Compound, Space group, Functional, Bare plasma frequency ωpl [eV], rms band velocity at the Fermi level [×10⁵ m/s], Bulk resistivity × electron mean free path [×10⁻¹⁶ Ω m²], "ħω_p,min [eV]", Plasma frequency along the direction where it is highest [eV], Resistivity–mean free path product along the best axis [×10⁻¹⁶ Ω m²]
NiFeNb, "Imma, no. 74", DFT (r2SCAN), 2.57, 1.59, 13.1, 2.48, 2.61, 12.5